Relaxed structures from a DFT study of N on O's site next to Ta on Sn's site in SnO2 (P42/mnm)

They can include metastable forms and reference structures, such as a clean host or a free molecule. Learned potentials proposed many of the starting structures, and made any amorphous part.

A periodic cell (NO79Sn39Ta, charge +1, net moment 1 μB), relaxed in HSE06:
120
Lattice="9.5091 -4.7546 -6.3757 -4.7546 -9.5091 6.3757 -9.5091 4.7546 -6.3757" pbc="T T T"
O 0.899 -0.918 -11.241
O 1.453 -3.28 -9.577
O -1.445 -1.448 -9.592
O -3.282 1.44 -9.579
O -3.841 -5.675 -7.961
O -0.907 -3.818 -7.977
O 3.839 -3.831 -7.977
Sn -2.361 -2.374 -7.969
Sn 2.385 -2.374 -7.974
O -3.814 -0.925 -7.976
O 0.922 -0.925 -7.977
O -5.656 0.913 -7.97
N -3.333 -8.087 -6.376
O -1.432 -6.179 -6.376
O 3.3 -6.21 -6.376
Sn 4.744 -4.754 -6.376
Sn -4.756 -4.733 -6.376
Sn 0.017 -4.742 -6.376
O -3.291 -3.29 -6.376
O 1.468 -3.292 -6.376
O 6.205 -3.299 -6.376
O -6.204 -1.459 -6.376
O -1.444 -1.452 -6.376
Sn -4.738 -0.018 -6.376
Sn 0.003 -0.001 -6.376
O -3.295 1.447 -6.376
O -8.048 1.452 -6.376
O -5.673 -8.615 -4.865
O -0.919 -8.589 -4.794
O 3.832 -8.592 -4.778
Sn 7.098 -7.169 -4.768
Sn -7.156 -7.11 -4.789
Sn -2.355 -7.106 -4.776
Sn 2.378 -7.13 -4.78
O -3.842 -5.676 -4.791
O 0.932 -5.665 -4.775
O 5.687 -5.682 -4.793
O -5.687 -3.835 -4.781
O -0.907 -3.818 -4.775
O 3.839 -3.831 -4.776
Sn -7.134 -2.374 -4.782
Sn -2.361 -2.374 -4.784
Sn 2.385 -2.374 -4.779
O -8.586 -0.914 -4.782
O -3.814 -0.925 -4.776
O 0.922 -0.925 -4.775
O -5.656 0.913 -4.782
Sn -7.105 2.355 -4.788
O -1.471 -10.95 -3.203
Sn -4.749 -9.507 -3.181
Sn -0.006 -9.499 -3.192
Sn 4.744 -9.516 -3.182
O -3.311 -8.061 -3.194
O 6.208 -8.061 -3.171
O 1.452 -8.049 -3.189
O -6.202 -6.235 -3.2
O -1.459 -6.203 -3.18
O 3.306 -6.213 -3.187
Sn -4.765 -4.762 -3.194
Sn 4.764 -4.766 -3.192
Sn -9.515 -4.744 -3.184
Sn 0.006 -4.748 -3.186
O -8.058 -3.294 -3.188
O -3.301 -3.307 -3.205
O 1.453 -3.28 -3.175
O -6.203 -1.459 -3.189
O -10.968 -1.449 -3.196
O -1.445 -1.448 -3.161
Sn -9.503 0.007 -3.191
Sn -4.745 -0.012 -3.185
O -3.282 1.44 -3.173
Sn 2.353 -11.865 -1.588
O 0.905 -10.422 -1.594
O -5.679 -8.594 -1.601
O -0.935 -8.583 -1.6
O 3.822 -8.59 -1.595
Sn -7.136 -7.141 -1.597
Sn -2.389 -7.132 -1.593
Sn 2.375 -7.129 -1.594
O -8.584 -5.684 -1.602
O -3.839 -5.677 -1.598
O 0.923 -5.669 -1.595
O -10.428 -3.835 -1.582
O -5.678 -3.837 -1.599
O -0.922 -3.823 -1.588
Sn -11.864 -2.351 -1.601
Sn -7.131 -2.375 -1.596
Sn -2.411 -2.415 -1.608
Sn 2.404 -2.4 -1.588
O -8.577 -0.911 -1.601
O -3.822 -0.928 -1.584
O 0.899 -0.918 -1.511
O -1.458 -10.958 0
O 3.297 -10.964 0
Sn -0.015 -9.491 0
O -3.308 -8.054 0
O 1.446 -8.044 0
O -10.959 -6.21 0
O -6.216 -6.222 0
O -1.464 -6.211 0
Sn -9.486 -4.76 0
Sn -4.771 -4.767 0
Sn -0.003 -4.763 0
O -8.045 -3.299 0
O -3.306 -3.312 0
O -1.459 -1.464 0
Ta -0.071 -0.072 0
O 0.905 -10.422 1.594
O -5.679 -8.594 1.6
O -0.935 -8.582 1.599
Sn -7.136 -7.141 1.597
Sn -2.389 -7.132 1.592
O -8.584 -5.684 1.601
O -3.839 -5.677 1.598
O -0.922 -3.824 1.587
O -1.471 -10.95 3.202
Sn -4.749 -9.507 3.18
O -3.311 -8.061 3.194
O -6.202 -6.235 3.2
O -5.674 -8.615 4.865

A periodic cell (NO79Sn39Ta), relaxed in HSE06:
120
Lattice="9.5091 -4.7546 -6.3757 -4.7546 -9.5091 6.3757 -9.5091 4.7546 -6.3757" pbc="T T T"
O 0.905 -0.904 -11.233
O 1.445 -3.286 -9.574
O -1.448 -1.454 -9.572
O -3.298 1.455 -9.56
O -3.834 -5.68 -7.964
O -0.924 -3.831 -7.971
O 3.829 -3.833 -7.977
Sn -2.376 -2.373 -7.969
Sn 2.372 -2.372 -7.978
O -3.832 -0.92 -7.97
O 0.915 -0.913 -7.991
O -5.675 0.922 -7.971
O -3.338 -8.051 -6.365
O -1.461 -6.213 -6.379
O 3.298 -6.211 -6.378
Sn -4.758 -4.75 -6.374
Sn 0 -4.753 -6.379
Sn 4.752 -4.751 -6.378
O -3.298 -3.299 -6.377
O 1.456 -3.301 -6.387
O 6.192 -3.285 -6.372
O -6.212 -1.456 -6.375
O -1.455 -1.455 -6.377
Sn -4.757 0.003 -6.375
Sn 0.001 0 -6.38
O -8.018 1.406 -6.359
O -3.293 1.452 -6.368
O -5.673 -8.59 -4.81
O -0.933 -8.588 -4.79
O 3.836 -8.586 -4.78
Sn -7.124 -7.139 -4.779
Sn -2.378 -7.122 -4.781
Sn 2.377 -7.132 -4.783
Sn 7.124 -7.13 -4.78
O -3.835 -5.673 -4.781
O 0.913 -5.685 -4.789
O 5.676 -5.675 -4.782
O -5.674 -3.827 -4.778
O -0.924 -3.833 -4.784
O 3.833 -3.841 -4.787
Sn -7.134 -2.378 -4.78
Sn -2.38 -2.377 -4.783
Sn 2.385 -2.384 -4.79
O -8.597 -0.932 -4.774
O -3.833 -0.926 -4.783
O 0.932 -0.931 -4.803
O -5.666 0.913 -4.77
Sn -7.12 2.366 -4.79
O -1.469 -10.954 -3.199
Sn -4.771 -9.491 -3.206
Sn -0.005 -9.503 -3.192
Sn 4.756 -9.511 -3.185
O -3.299 -8.058 -3.197
O 1.452 -8.05 -3.189
O 6.212 -8.053 -3.185
O -6.207 -6.211 -3.183
O -1.459 -6.205 -3.186
O 3.298 -6.21 -3.189
Sn -9.509 -4.761 -3.19
Sn -4.757 -4.753 -3.185
Sn 0.005 -4.753 -3.191
Sn 4.752 -4.751 -3.188
O -8.057 -3.301 -3.185
O -3.296 -3.302 -3.185
O 1.472 -3.324 -3.206
O -10.967 -1.453 -3.187
O -6.209 -1.46 -3.185
O -1.47 -1.444 -3.187
Sn -9.513 0.004 -3.19
Sn -4.748 -0.007 -3.185
Sn 0.034 -0.034 -3.18
O -3.292 1.451 -3.178
Sn 2.363 -11.871 -1.584
O 0.913 -10.423 -1.599
O -5.679 -8.584 -1.595
O -0.925 -8.585 -1.595
O 3.834 -8.584 -1.596
Sn -7.133 -7.131 -1.589
Sn -2.379 -7.132 -1.594
Sn 2.376 -7.131 -1.594
O -8.579 -5.671 -1.594
O -3.832 -5.675 -1.593
O 0.914 -5.684 -1.597
O -10.444 -3.846 -1.589
O -5.676 -3.833 -1.59
O -0.908 -3.819 -1.59
Sn -11.886 -2.38 -1.595
Sn -7.135 -2.378 -1.594
Sn -2.374 -2.38 -1.594
Sn 2.375 -2.374 -1.597
O -8.591 -0.92 -1.597
O -3.826 -0.922 -1.587
N 0.922 -0.921 -1.52
Ta 0.049 -0.049 -0.092
O -1.454 -10.966 -0.01
O 3.286 -10.945 0.004
Sn -0.001 -9.508 0.002
O -3.301 -8.05 -0.001
O 1.454 -8.052 0
O -10.915 -6.247 0.017
O -6.205 -6.216 0.007
O -1.457 -6.206 -0.001
Sn -9.502 -4.764 0.004
Sn -4.755 -4.755 0.002
Sn 0.007 -4.759 0.002
O -8.055 -3.3 0
O -3.293 -3.296 -0.001
O -1.455 -1.418 0.01
O 0.93 -10.427 1.592
O -5.663 -8.6 1.613
O -0.926 -8.587 1.595
Sn -7.122 -7.141 1.604
Sn -2.378 -7.129 1.593
O -8.573 -5.671 1.604
O -3.829 -5.67 1.594
O -0.92 -3.822 1.587
O -1.43 -10.983 3.17
O -3.313 -8.037 3.188
O -6.204 -6.215 3.198
O -5.692 -8.572 4.851

A periodic cell (NO79Sn39Ta, charge +1, net moment 1 μB), relaxed in DD-r2SCAN (24.3% exact exchange):
120
Lattice="9.4416 -4.7208 -6.343 -4.7208 -9.4416 6.343 -9.4416 4.7208 -6.343" pbc="T T T"
O 0.892 -0.917 -11.177
O 1.44 -3.259 -9.527
O -1.436 -1.437 -9.542
O -3.263 1.428 -9.529
O -3.813 -5.637 -7.92
O -0.903 -3.79 -7.935
O 3.809 -3.801 -7.935
Sn -2.346 -2.357 -7.927
Sn 2.367 -2.356 -7.932
O -3.788 -0.92 -7.934
O 0.916 -0.92 -7.935
O -5.62 0.909 -7.928
N -3.309 -8.029 -6.343
O 3.277 -6.165 -6.343
O -1.42 -6.132 -6.343
Sn -4.725 -4.701 -6.343
Sn 0.017 -4.707 -6.343
Sn 4.709 -4.72 -6.343
O -3.271 -3.269 -6.343
O 1.455 -3.269 -6.343
O 6.159 -3.278 -6.343
O -6.159 -1.448 -6.343
O -1.434 -1.44 -6.343
Sn -4.707 -0.018 -6.343
Sn 0.002 -0.001 -6.343
O -7.995 1.441 -6.343
O -3.275 1.434 -6.343
O -5.639 -8.553 -4.835
O -0.915 -8.525 -4.769
O 3.8 -8.53 -4.753
Sn -7.106 -7.061 -4.763
Sn 2.36 -7.079 -4.755
O -3.813 -5.637 -4.766
O 0.926 -5.627 -4.75
O 5.646 -5.644 -4.767
O -5.651 -3.808 -4.757
O -0.903 -3.79 -4.75
O 3.809 -3.801 -4.751
Sn -7.085 -2.358 -4.757
Sn -2.347 -2.357 -4.759
Sn 2.367 -2.356 -4.754
O -8.523 -0.909 -4.757
O -3.788 -0.92 -4.751
O 0.916 -0.92 -4.75
O -5.62 0.908 -4.757
Sn -7.057 2.339 -4.763
Sn -2.337 -7.053 -4.749
Sn 7.044 -7.121 -4.742
O -1.46 -10.87 -3.186
Sn -4.718 -9.44 -3.163
Sn -0.007 -9.431 -3.175
Sn 4.708 -9.449 -3.165
O -3.29 -8.005 -3.178
O 1.438 -7.993 -3.172
O 6.16 -8.007 -3.153
O -6.158 -6.19 -3.183
O -1.446 -6.156 -3.162
O 3.283 -6.168 -3.17
Sn -9.449 -4.71 -3.167
Sn -4.733 -4.729 -3.177
Sn 0.006 -4.713 -3.169
Sn 4.729 -4.732 -3.175
O -8.004 -3.273 -3.171
O -3.282 -3.287 -3.19
O 1.44 -3.258 -3.159
O -10.888 -1.435 -3.181
O -6.158 -1.447 -3.172
Sn -9.436 0.007 -3.174
Sn -4.713 -0.012 -3.168
O -3.263 1.428 -3.156
O -1.436 -1.437 -3.144
Sn 2.335 -11.782 -1.579
O 0.9 -10.35 -1.585
O -5.642 -8.532 -1.592
O -0.931 -8.52 -1.591
O 3.791 -8.528 -1.586
Sn -7.087 -7.091 -1.589
Sn -2.373 -7.081 -1.584
Sn 2.356 -7.079 -1.586
O -8.524 -5.645 -1.593
O -3.812 -5.639 -1.589
O 0.918 -5.63 -1.586
O -10.357 -3.804 -1.574
O -5.641 -3.809 -1.59
O -0.918 -3.794 -1.579
Sn -7.082 -2.358 -1.588
Sn -2.397 -2.4 -1.6
Sn 2.385 -2.382 -1.58
Sn -11.778 -2.332 -1.594
O -8.516 -0.906 -1.592
O -3.796 -0.923 -1.575
O 0.892 -0.917 -1.508
O -1.447 -10.878 0
O 3.276 -10.887 0
Sn -0.016 -9.424 0
O -3.288 -7.999 0
O 1.433 -7.989 0
O -10.883 -6.161 0
O -6.172 -6.177 0
O -1.453 -6.164 0
Sn -9.421 -4.726 0
Sn -4.739 -4.734 0
Sn -0.004 -4.729 0
O -7.991 -3.278 0
O -3.288 -3.292 0
O -1.454 -1.457 0
Ta -0.073 -0.073 0
O 0.9 -10.35 1.586
O -5.642 -8.532 1.592
O -0.931 -8.52 1.592
Sn -7.087 -7.091 1.589
Sn -2.373 -7.081 1.584
O -8.524 -5.645 1.594
O -3.812 -5.639 1.59
O -0.918 -3.794 1.58
O -1.46 -10.869 3.186
Sn -4.718 -9.44 3.163
O -3.29 -8.005 3.178
O -6.158 -6.19 3.183
O -5.64 -8.553 4.835

A periodic cell (NO79Sn39Ta), relaxed in DD-r2SCAN (24.3% exact exchange):
120
Lattice="9.4416 -4.7208 -6.343 -4.7208 -9.4416 6.343 -9.4416 4.7208 -6.343" pbc="T T T"
O 0.903 -0.902 -11.17
O 1.434 -3.266 -9.524
O -1.436 -1.444 -9.523
O -3.277 1.443 -9.512
O -3.805 -5.641 -7.923
O -0.918 -3.802 -7.93
O 3.801 -3.804 -7.935
Sn -2.359 -2.356 -7.929
Sn 2.356 -2.355 -7.936
O -3.802 -0.917 -7.929
O 0.912 -0.909 -7.949
O -5.636 0.915 -7.93
O 1.445 -3.279 -6.353
O -3.314 -7.991 -6.331
O -1.448 -6.166 -6.346
O 3.277 -6.165 -6.345
Sn -4.724 -4.717 -6.342
Sn 0 -4.719 -6.345
Sn 4.718 -4.718 -6.345
O -3.277 -3.278 -6.345
O 6.147 -3.264 -6.34
O -6.166 -1.444 -6.342
O -1.442 -1.443 -6.344
Sn -4.723 0.001 -6.342
Sn 0.001 0 -6.347
O -7.961 1.394 -6.326
O -3.272 1.44 -6.336
O -5.635 -8.527 -4.781
O -0.928 -8.525 -4.765
O 3.806 -8.523 -4.755
Sn -7.074 -7.088 -4.755
Sn -2.36 -7.07 -4.755
Sn 2.36 -7.081 -4.758
Sn 7.072 -7.081 -4.754
O -3.805 -5.634 -4.756
O 0.909 -5.646 -4.764
O 5.637 -5.638 -4.758
O -5.636 -3.799 -4.754
O -0.918 -3.804 -4.758
O 3.804 -3.812 -4.763
Sn -7.083 -2.361 -4.755
Sn -2.362 -2.361 -4.759
Sn 2.368 -2.367 -4.764
O -3.804 -0.922 -4.759
O 0.927 -0.926 -4.777
Sn -7.069 2.348 -4.764
O -8.534 -0.928 -4.75
O -5.627 0.908 -4.746
O -1.455 -10.875 -3.182
Sn -4.736 -9.425 -3.189
Sn -0.006 -9.435 -3.176
Sn 4.721 -9.444 -3.169
O -3.277 -8.002 -3.18
O 1.44 -7.995 -3.173
O 6.166 -7.999 -3.168
O -6.162 -6.165 -3.167
O -1.446 -6.159 -3.169
O 3.277 -6.164 -3.172
Sn -9.441 -4.727 -3.173
Sn -4.724 -4.719 -3.169
Sn 0.006 -4.719 -3.174
Sn 4.719 -4.718 -3.172
O -8.002 -3.279 -3.169
O -3.275 -3.281 -3.169
O 1.462 -3.304 -3.189
O -10.887 -1.44 -3.171
O -6.163 -1.448 -3.169
O -1.46 -1.431 -3.172
Sn -9.445 0.004 -3.174
Sn -4.714 -0.007 -3.168
Sn 0.03 -0.03 -3.166
O -3.271 1.439 -3.162
Sn 2.345 -11.786 -1.577
O 0.908 -10.35 -1.591
O -5.64 -8.522 -1.587
O -0.921 -8.522 -1.587
O 3.804 -8.522 -1.587
Sn -7.082 -7.081 -1.582
Sn -2.362 -7.081 -1.586
Sn 2.36 -7.08 -1.586
O -8.516 -5.633 -1.585
O -3.804 -5.638 -1.585
O 0.91 -5.646 -1.588
O -10.372 -3.817 -1.58
O -5.638 -3.803 -1.582
O -0.903 -3.79 -1.581
Sn -11.801 -2.361 -1.587
Sn -7.084 -2.361 -1.585
Sn -2.358 -2.364 -1.586
Sn 2.361 -2.361 -1.588
O -8.528 -0.916 -1.589
O -3.798 -0.918 -1.579
N 0.918 -0.916 -1.516
Ta 0.051 -0.051 -0.092
O -1.442 -10.886 -0.009
O 3.265 -10.866 0.003
Sn -0.001 -9.44 0.002
O -3.28 -7.995 -0.001
O 1.442 -7.997 0
O -10.835 -6.201 0.017
O -6.16 -6.17 0.007
O -1.445 -6.16 -0.001
Sn -9.435 -4.73 0.003
Sn -4.722 -4.721 0.001
Sn 0.007 -4.726 0.002
O -8 -3.279 0
O -3.272 -3.276 -0.001
O -1.448 -1.408 0.011
O 0.925 -10.354 1.583
O -5.627 -8.536 1.602
O -0.922 -8.524 1.587
Sn -7.073 -7.09 1.595
Sn -2.361 -7.078 1.585
O -8.511 -5.632 1.596
O -3.801 -5.631 1.586
O -0.915 -3.794 1.579
O -1.416 -10.905 3.154
O -3.292 -7.98 3.171
O -6.159 -6.169 3.18
O -5.653 -8.509 4.819

A periodic cell (NO79Sn39Ta, charge +1, net moment 1 μB), relaxed in r2SCAN:
120
Lattice="9.5192 -4.7596 -6.4013 -4.7596 -9.5192 6.4013 -9.5192 4.7596 -6.4013" pbc="T T T"
O 0.899 -0.922 -11.286
O 1.45 -3.284 -9.615
O -1.447 -1.448 -9.631
O -3.287 1.439 -9.617
O -3.846 -5.682 -7.992
O -0.91 -3.821 -8.008
O 3.84 -3.833 -8.009
Sn -2.366 -2.376 -8
Sn 2.386 -2.376 -8.005
O -3.819 -0.926 -8.007
O 0.922 -0.927 -8.008
O -5.664 0.915 -8.002
N -3.34 -8.098 -6.401
O -1.433 -6.183 -6.401
O 3.303 -6.216 -6.401
Sn 4.747 -4.758 -6.401
Sn -4.764 -4.738 -6.401
Sn 0.017 -4.746 -6.401
O -3.297 -3.295 -6.401
O 1.467 -3.296 -6.401
O 6.208 -3.303 -6.401
O -6.211 -1.46 -6.401
O -1.446 -1.453 -6.401
Sn -4.745 -0.018 -6.401
Sn 0.002 -0.001 -6.401
O -3.301 1.447 -6.401
O -8.059 1.451 -6.401
O -5.683 -8.623 -4.885
O -0.923 -8.598 -4.814
O 3.832 -8.601 -4.797
Sn 7.105 -7.176 -4.789
Sn -7.164 -7.119 -4.808
Sn -2.359 -7.114 -4.796
Sn 2.379 -7.137 -4.799
O -3.846 -5.683 -4.81
O 0.933 -5.672 -4.794
O 5.692 -5.688 -4.812
O -5.696 -3.838 -4.8
O -0.91 -3.821 -4.794
O 3.84 -3.833 -4.794
Sn -7.144 -2.377 -4.8
Sn -2.366 -2.376 -4.802
Sn 2.386 -2.376 -4.797
O -8.596 -0.917 -4.8
O -3.819 -0.926 -4.795
O 0.922 -0.927 -4.794
O -5.664 0.915 -4.8
Sn -7.115 2.357 -4.807
O -1.474 -10.959 -3.215
Sn -4.756 -9.518 -3.193
Sn -0.007 -9.509 -3.205
Sn 4.748 -9.526 -3.195
O -3.317 -8.071 -3.208
O 1.45 -8.058 -3.201
O 6.213 -8.071 -3.184
O -6.208 -6.242 -3.213
O -1.461 -6.21 -3.193
O 3.309 -6.219 -3.2
Sn -4.771 -4.766 -3.206
Sn 0.004 -4.753 -3.198
Sn 4.768 -4.772 -3.204
Sn -9.527 -4.749 -3.196
O -8.069 -3.298 -3.2
O -3.306 -3.311 -3.217
O 1.45 -3.284 -3.187
O -6.21 -1.46 -3.201
O -10.981 -1.45 -3.208
O -1.447 -1.448 -3.172
Sn -9.515 0.006 -3.203
Sn -4.751 -0.012 -3.197
O -3.287 1.439 -3.185
Sn 2.355 -11.878 -1.593
O 0.905 -10.434 -1.6
O -5.688 -8.603 -1.607
O -0.939 -8.591 -1.606
O 3.823 -8.598 -1.601
Sn -7.145 -7.149 -1.604
Sn -2.393 -7.14 -1.599
Sn 2.375 -7.136 -1.6
O -8.594 -5.691 -1.609
O -3.844 -5.684 -1.604
O 0.923 -5.676 -1.601
O -10.442 -3.839 -1.587
O -5.687 -3.841 -1.605
O -0.925 -3.827 -1.594
Sn -11.878 -2.354 -1.605
Sn -7.14 -2.378 -1.602
Sn -2.414 -2.417 -1.612
Sn 2.404 -2.402 -1.594
O -8.587 -0.912 -1.607
O -3.827 -0.929 -1.589
O 0.899 -0.922 -1.516
O -1.46 -10.968 0
O 3.3 -10.973 0
Sn -0.016 -9.502 0
O -3.314 -8.064 0
O 1.445 -8.054 0
O -10.971 -6.216 0
O -6.223 -6.228 0
O -1.466 -6.217 0
Sn -9.497 -4.767 0
Sn -4.778 -4.773 0
Sn -0.004 -4.769 0
O -8.056 -3.304 0
O -3.314 -3.318 0
O -1.462 -1.466 0
Ta -0.067 -0.067 0
O 0.905 -10.434 1.601
O -5.688 -8.603 1.607
O -0.939 -8.591 1.606
Sn -7.145 -7.149 1.604
Sn -2.393 -7.14 1.6
O -8.594 -5.691 1.609
O -3.844 -5.684 1.605
O -0.924 -3.827 1.594
O -1.475 -10.959 3.216
Sn -4.756 -9.518 3.194
O -3.317 -8.071 3.209
O -6.208 -6.242 3.213
O -5.683 -8.624 4.886
